{"compound": "SrCaO2", "space_group": "P4/mmm", "method": "HSE12", "calculated band gap [eV]": 5.41}
{"compound": "tetragonal ordered Na1.5Li0.5Se", "space_group": "P-4m2, no. 115", "method": "LDA (VWN)", "calculated band gap [eV]": 2.07}
{"compound": "B2Cl3I3", "space_group": "Pm", "system": "at 1.5 GPa", "method": "evGW0@r2SCAN", "calculated band gap [eV]": 5.40}
{"compound": "trigonal Ga2In2PSb3", "space_group": "P3m1, no. 156", "method": "WC", "calculated band gap [eV]": 0.00}
{"compound": "triclinic Au2Br5I3Tl2", "space_group": "P1, no. 1", "method": "HISS+SOC", "calculated band gap [eV]": 1.26}
{"compound": "monoclinic Zr2CoSi2 (zirconium cobalt silicide)", "space_group": "C2/m, no. 12", "method": "HSE06 hybrid DFT", "calculated band gap [eV]": 0.00}
{"compound": "monoclinic O6SiSnSr2", "space_group": "P21, no. 4", "method": "evGW0@r2SCAN", "calculated band gap [eV]": 5.40}
{"compound": "orthorhombic Ba2O4Si", "space_group": "Fddd, no. 70", "method": "r2SCAN+D3(BJ)-ATM", "calculated band gap [eV]": 4.66}
{"compound": "trigonal HfS3Se7Zr4", "space_group": "P3m1, no. 156", "system": "+3% [11-20] uniaxial strain, lateral dimensions fixed", "method": "r2SCAN+D3(BJ)", "calculated band gap [eV]": 0.73}
{"compound": "tetragonal ZnGa2HfN4 (zinc gallium hafnium nitride)", "space_group": "I-42m, no. 121", "method": "evGW0@PBEsol", "calculated band gap [eV]": 3.37}
{"compound": "orthorhombic intermetallic CrAu5", "space_group": "Cmmm, no. 65", "system": "-2.25% (001) biaxial strain", "method": "HSEsol", "calculated band gap [eV]": 0.00}
{"compound": "tetragonal CGe3Pb4", "space_group": "P-4m2, no. 115", "method": "DFT-LDA", "calculated band gap [eV]": 0.00}
{"compound": "tetragonal Hf2TaMoC4 (hafnium tantalum molybdenum carbide)", "space_group": "I4/mmm, no. 139", "method": "HSE06 hybrid DFT", "calculated band gap [eV]": 0.00}
{"compound": "orthorhombic intermetallic Sc2ZrPd2Pt", "space_group": "Immm, no. 71", "method": "HSE06 hybrid DFT", "calculated band gap [eV]": 0.00}
{"compound": "rock-salt CdS", "space_group": "Fm-3m, no. 225", "method": "HSE06 hybrid DFT", "calculated band gap [eV]": 0.96, "expt.": "CdS (hexagonal, P63mc): band gap 2.42 eV"}
{"compound": "hexagonal Br2HLu", "space_group": "P63/mmc, no. 194", "method": "HSE06+D3", "calculated band gap [eV]": 4.72}